ZnNi₃B (Pmma)
functional: r²SCAN
magnitude of the B quadrupole coupling constant: 0.523 MHz
maximum boron nuclear quadrupole resonance (NQR) frequency: 0.293 MHz

PaOCl (R-3m)
functional: r2SCAN+rVV10
O-site V<sub>zz</sub>: 1.74 ×10²¹ V/m²
electric field gradient asymmetry η at the oxygen nucleus: 0.03
magnitude of the O quadrupole coupling constant: 1.08 MHz
maximum oxygen nuclear quadrupole resonance (NQR) frequency: 0.323 MHz
Cl-site V<sub>zz</sub>: 0.37 ×10²¹ V/m²
electric field gradient asymmetry η at the chlorine nucleus: 0.43

Pt-Au compound PtAu<sub>3</sub> (I4/mmm)
functional: r²SCAN
⟨V<sub>Bader</sub>⟩(Pt): 17.2 Å^3
⟨V<sub>Bader</sub>⟩(Au): 16.8 Å^3

Cu2MgI4 (P-42m)
functional: r2SCAN+rVV10
magnitude of the Mg quadrupole coupling constant: 0.037 MHz
maximum magnesium nuclear quadrupole resonance (NQR) frequency: 0.011 MHz
I-site V<sub>zz</sub>: -22.0 ×10²¹ V/m²
electric field gradient asymmetry η at the iodine nucleus: 0.06
magnitude of the I quadrupole coupling constant: 365 MHz
maximum iodine nuclear quadrupole resonance (NQR) frequency: 110 MHz

KPbPuCl<sub>6</sub> (potassium lead plutonium chloride) (P4<sub>2</sub>nm)
functional: r2SCAN+rVV10
Pu local moment: 4.71 Bohr magnetons

MnGa<sub>2</sub>AsO<sub>8</sub> (Cmmm)
functional: r2SCAN+U
elastic constant C<sub>44</sub>: 94.5 GPa
elastic constant C<sub>55</sub>: 138 GPa
elastic constant C<sub>66</sub>: 57.8 GPa

sulfuric anhydride (Ama2)
functional: r2SCAN+rVV10 shifted to the HSE06 gap
static refractive index n(0): 1.65
electronic part of the relative permittivity (ε<sub>el</sub>): 2.73
refractive index n (λ = 589 nm): 1.67
optical birefringence (λ → ∞): 0.053
birefringence at 589 nm: 0.055
Abbe coefficient: 66

TaO(AsO4) (P4/n)
functional: HSE
computed bandgap: 5.38 eV

dinickel boride (Fddd)
functional: r²SCAN
Drude plasma frequency: 3.68 eV
r.m.s. Fermi speed: 2.67 ×10⁵ m/s
bulk resistivity × electron mean free path: 10.4 ×10⁻¹⁶ Ω m²
lowest plasma frequency ω<sub>p</sub>: 2.82 eV
highest plasma frequency ω<sub>p</sub> in any direction: 4.13 eV
resistivity–mean free path product along the best axis: 8.77 ×10⁻¹⁶ Ω m²

CsKSnO<sub>3</sub> (cesium potassium tin oxide) (C2/c)
functional: r²SCAN
electron DOS effective mass: 0.44 m0
electron effective density of states (Nc) at 300 K: 7.4e+18 per cm³
energy distance from the lowest conduction band to the next: 2.39 eV
hole effective mass m<sub>h</sub>*: 2.8 m0
valence-band density-of-states effective mass: 9.4 m0
VB effective density of states at 300 K: 7.2e+20 per cm³

Sr-Ni-Zn-Ga compound SrNiZnGa (R3m)
functional: r²SCAN
Ni 3d PDOS per atom integrated over occupied states: 9.0
occupied Ni 3d band centre relative to E<sub>F</sub>: -1.70 eV
Zn 3d PDOS per atom integrated over occupied states: 10
occupied Zn 3d band centre relative to E<sub>F</sub>: -7.58 eV
Ga 4s PDOS per atom integrated over occupied states: 1.5
occupied Ga 4s band centre relative to E<sub>F</sub>: -6.87 eV

LiFeAs2O7 (C2)
functional: r2SCAN+U
slope of ln(magnetic moment) vs. ln(volume): 0.01
incompressibility K: 110 GPa

NaPb<sub>2</sub>CrCl<sub>8</sub> (sodium lead chromium chloride) (P2/m)
functional: r2SCAN+U+rVV10
conduction-band effective mass: 5.70 m0

Ti-Ta-Ni-Al compound Ti<sub>2</sub>TaNi<sub>2</sub>Al<sub>5</sub> (P4/mbm)
functional: r²SCAN
real part of the dielectric constant at a wavelength of 633 nm: -1.9
imaginary part of the dielectric function at 633 nm: 21

scandium (R-3m)
functional: r²SCAN
Sc–Sc nearest-neighbor distance: 3.28 Å

Bi<sub>3</sub>GeS<sub>6</sub> (Cmc2<sub>1</sub>)
functional: r2SCAN+rVV10
remark: metallic, and in good metals electrons carry most of the heat
K/G: 3.79
longitudinal elastic wave velocity (v<sub>l</sub>): 3.48 km s⁻¹
transverse sound velocity: 1.54 km s⁻¹
Debye velocity: 1.74 km s⁻¹
Debye characteristic temperature: 177 K
theoretical minimum κ<sub>L</sub>: 0.43 W/mK